Calculated properties

CuSnO₂ (P4mm, #99), sheet, 3 layers by r2SCAN (remark: doubtful) -> density of states at the Fermi level 0.241 states/eV per atom